First-principles data

## ScOBr, two-dimensional (2D) nanosheet
HSE12 results
calculated max. energy gap near E_F: 5.312 eV
calculated gap between the highest occupied and lowest unoccupied levels: 5.312 eV

## L12 Pd3Sn in Pm-3m, Fe substituting for Pd, 1 in 24
AM05 results
remark: doubtful: it includes the strain energy of another functional's geometry
substitutional energy: 1.14 eV

## BaZrWN₄ in P2₁/m, #11, neutral nitrogen vacancy (site 2 of 3), calculated in a cell of 28 atoms
MS-PBEl results
calculated max. energy gap near E_F: 0.964 eV
calculated gap between the highest occupied and lowest unoccupied levels: 0.188 eV

## BaIn₃Bi₂ in C2/m, #12, (001) surface plane, film thickness 7.9 Å
r2SCAN+SOC results
remark: doubtful
density of states N(E) averaged over approximately E_F ± 0.2 eV: 0.406 states/eV per atom

## TaCu₂Zn₃ in P4/mmm, #123, neutral zinc antisite on the tantalum site, calculated in a cell of 24 atoms
HISS results
density of states N(E) averaged over approximately E_F ± 0.4 eV: 0.268 states/eV per atom

## Co₆Hf₂ZrSi₆ in Fmmm, #69, silicon-site bismuth (site 2 of 2), substitution level 1/18
r2SCAN meta-GGA results
remark: doubtful: two programs disagree under PBEsol
substitutional energy: 4.29 eV

## BaTiS₄ in C2/c, #15, titanium-site zirconium, substitution level 1/8
r2SCAN meta-GGA results
substitutional energy: -0.64 eV

## HfPtGe in Pnma, #62, (001) surface plane, film thickness 7.6 Å
mBEEF results
work function φ: 3.76 eV